DFT results

Crystal	Symmetry	System	Functional	Remark	Result
Al4As2O9	Pbam, no. 55	conduction-band electrons	HSE06+SOC	-	S at carrier concentration 1e+18 cm⁻³ and T = 300 K -468 uV/K; S at carrier concentration 1e+19 cm⁻³ and T = 300 K -274 uV/K; S at carrier concentration 1e+20 cm⁻³ and T = 300 K -106 uV/K; S at carrier concentration 1e+21 cm⁻³ and T = 300 K -27 uV/K
Ca4O3F2	C2/m, no. 12	-	r2SCAN	-	rms displacement of F along the a axis at 298 K 0.097 Å; u_rms(F) along b at 298 K 0.098 Å; root-mean-square displacement of fluorine along the c axis at 298 K 0.090 Å
copper monoiodide	P-3m1, no. 164	conduction-band electrons	HSE06+SOC	-	S at carrier concentration 1e+18 cm⁻³ and T = 300 K -315 uV/K; S at carrier concentration 1e+19 cm⁻³ and T = 300 K -138 uV/K; S at carrier concentration 1e+20 cm⁻³ and T = 300 K -38 uV/K
La(CN2)F	P21/m	at 600 K	r2SCAN	-	lattice thermal conductivity (κl) along [100] 1.8 W/(m·K); κL,b 1.8 W/(m·K); c-axis lattice thermal conductivity 1.9 W/(m·K)
rhombohedral LaGaO3	R-3c	electrons	r2SCAN+SOC	-	maximum S²σ/τ at 300 K 2.9 ×10¹⁰ W/(m K² s); maximum S²σ/τ at 600 K 8.1 ×10¹⁰ W/(m K² s); maximum S²σ/τ at 900 K 14 ×10¹⁰ W/(m K² s)
BaCu2(AsO4)2	P2_1/c, no. 14	300 K	r2SCAN	-	third- to second-order force ratio F3/F2 in percent at classical thermal displacements 17; 100 × τ_4ph⁻¹/τ_total⁻¹ for heat-carrying modes 19; percentage contribution of tunneling to thermal conductivity 27
BaGd2O4	Pnma, no. 62	-	r2SCAN	without LO-TO splitting	top zone-centre optical mode 562 1/cm
AlCrS3	Cmc21	-	r2SCAN+rVV10	-	average phonon frequency of the Al atoms 335 1/cm; average phonon frequency of the Cr atoms 229 1/cm; average phonon frequency of the S atoms 271 1/cm
KTeF5	Pbcm	-	HSE06	-	ε∞ 2.07; n 1.44; optical birefringence 0.029; reflectance R (hν < Eg) 0.032; αe 7.62 Å³ per formula unit
Ca2Pd2Al	C2/c, no. 15	-	r2SCAN	-	pressure coefficient of the highest-frequency mode 6.0 cm-1/GPa; −∂ln ν/∂ln V for the topmost phonon mode 1.21; min. Grüneisen γ (modes ≥ 50 cm-1) 0.6; bulk modulus 66 GPa
Cs2LiY(BH4)6	Fm-3, no. 202	positive charge carriers (holes)	r2SCAN+SOC	-	maximum S²σ/τ at 300 K 18 ×10¹⁰ W/(m K² s); maximum S²σ/τ at 600 K 38 ×10¹⁰ W/(m K² s); maximum S²σ/τ at 900 K 50 ×10¹⁰ W/(m K² s)
CaAg2F8	I422, no. 97	-	r2SCAN+SOC	-	σ/τ (undoped, 900 K) 0.00021 ×10¹⁸ per Ω m s
NdP5	P2_1/m, no. 11	-	r2SCAN	-	ε∞ 11.2; ionic contribution to the dielectric constant 2.28; n 3.35; optical birefringence 0.212; reflectance R (hν < Eg) 0.291; αe 23.9 Å³ per formula unit
Al2TeSe2	I4_1md, no. 109	300 K	r2SCAN+rVV10	-	lattice thermal conductivity (κl) along [100] 3.6 W/(m·K); κL,b 3.6 W/(m·K); c-axis lattice thermal conductivity 3.9 W/(m·K)
K2GeAs2	Ibam	-	r2SCAN+rVV10	-	closest Ge–As contact distance 2.46 Å; closest K–As contact distance 3.37 Å
SrInF5	C2/c	-	r2SCAN	-	maximum phonon frequency 599 1/cm; highest zone-center longitudinal optical phonon frequency 599 1/cm; phonon band centre 231 1/cm; Debye temperature from the first moment of the phonon density of states 442 K; maximum phonon gap width Δω_max 51 1/cm; zero-point energy (ZPE) 42.9 meV/atom